Simulation summary

Within r2SCAN+D3(BJ), In2SeMoO8 in Cmmm is found to have a computed band gap of 0.0 eV.
Within LDA, Li7TaO6 in R3 (+2.4% biaxial strain in the (0001) plane) is found to have a computed band gap of 4.3 eV.
Within HSE06+D3(BJ), α-mercury sulfide (+1.6% biaxial strain in the (11-20) plane) is found to have a computed band gap of 2.2 eV. As measured, unstrained HgS (P3121) has a band gap of 2.1 eV (red form).
ordered ZnS0.75Te0.25 in I-42m was studied in r2SCAN, where its computed band gap equals 2.1 eV.
BaH2 in Pnma was studied in HSE06, where its computed band gap equals 3.8 eV.
ZrAg5O3 in P31m was studied in AM05, where its computed band gap equals 0.0 eV.
Au2InGaSeTe3 in P1 (at 6 GPa) was studied in HSE06, where its computed band gap equals 1.1 eV.
Within HSE06, ZnCd3S2Te2 in Pmm2 is found to have a computed band gap of 1.4 eV.
Within DD-r2SCANH, Fr2K4I4BrCl in Cm is found to have a computed band gap of 6.3 eV.
Sn2PtPdS8 in P-1 was studied in LDA, where its computed band gap equals 0.2 eV.
Within r2SCAN, ordered Zn0.25Hg0.75Se in I-42m is found to have a computed band gap of 0.0 eV.
AuMgSr2 in R3m was studied in r2SCAN, where its computed band gap equals 0.0 eV.